Calculated properties

Compound, Case, Theory, Remark, Result
"thermal ALD of TiSi2 on Si/Ti-terminated C54-TiSi2(131) (axes a < b < c) from Ti(CH3)2Cp2, then SiH3CH3", "doses: 10 Pa for 2 s then 100 Pa for 10 s, with 5 s purges", a mean-field microkinetic model on rev-vdW-DF2 (worse than guessing on published processes), "this model missed its lab check; the model has no sink for the precursor's carbon, so any that stays limits growth; saturation is unsure, as dense layers rebuild the surface; no growth of TiSi2, with solid SiC favoured; that may be false, as this functional puts deposition too far uphill; not yet steady", net Si GPC at 300 °C 0.00 atoms/nm²; net Ti GPC at 300 °C 0.00 atoms/nm²
thermal TiSi ALD on Si-terminated TiSi(210) (b < c < a) using a Ti(C6H6)2/SiH3N(CH3)2 pulse sequence, "doses: 10 Pa for 2 s then 100 Pa for 10 s, with 5 s purges", a mean-field microkinetic model on optB88-vdW//rev-vdW-DF2 (worse than guessing on published processes), "this model missed its lab check; the model has no sink for the precursor's carbon, so any that stays limits growth; no growth of TiSi, with solid SiC favoured; that may be false, as this functional puts deposition too far uphill", net Si GPC at 100 °C 0.00 atoms/nm²; net Ti GPC at 100 °C 0.00 atoms/nm²; net Si GPC at 200 °C 0.00 atoms/nm²; net Ti GPC at 200 °C 0.00 atoms/nm²; net Si GPC at 300 °C 0.0070 atoms/nm²; net Ti GPC at 300 °C 0.00 atoms/nm²
"thermal ALD of Ti5Si3 on Si/Ti-terminated Ti5Si3(0001) from Ti(N(CH3)2)4, then SiH3N(CH3)2", "doses: 10 Pa for 2 s then 100 Pa for 10 s, with 5 s purges", a mean-field microkinetic model on r2SCAN+rVV10//rev-vdW-DF2 (worse than guessing on published processes), "this model missed its lab check; the model has no sink for the precursor's carbon, so any that stays limits growth; no growth of Ti5Si3, with solid TiN favoured; that may be false, as this functional puts deposition too far uphill", net Si GPC at 100 °C 0.00 atoms/nm²; net Ti GPC at 100 °C 0.00 atoms/nm²
Ni(acac)2/purge/SiH2I2/purge thermal ALD cycle for NiSi on NiSi(111) (Ni/Si termination), "doses: 10 Pa for 2 s then 100 Pa for 10 s, with 5 s purges, acac: acetylacetonate", a mean-field microkinetic model on rev-vdW-DF2 (worse than guessing on published processes), "this model missed its lab check; growth from the precursor alone may be false; the model has no sink for the precursor's carbon, so any that stays limits growth; some by-products' volatility is assumed; saturation is unsure, as dense layers rebuild the surface; no growth of NiSi, with solid SiO2 favoured; that may be false, as this functional puts deposition too far uphill", net Si GPC at 100 °C 0.00 atoms/nm²; net Si GPC at 300 °C 0.054 atoms/nm²
"thermal ALD of ZrSi2 on Si-terminated ZrSi2(021) (axes c < a < b) from Zr(CH3)2Cp2, then SiCl4, then H2", "doses: 10 Pa for 2 s then 100 Pa for 10 s then 100 Pa for 10 s, with 5 s purges", a mean-field microkinetic model on rev-vdW-DF2 (worse than guessing on published processes), "this model missed its lab check; the model has no sink for the precursor's carbon, so any that stays limits growth; some by-products' volatility is assumed; no growth of ZrSi2, with solid C favoured; that may be false, as this functional puts deposition too far uphill; not yet steady", net Si GPC at 200 °C 0.0085 atoms/nm²; net Zr GPC at 200 °C 0.00 atoms/nm²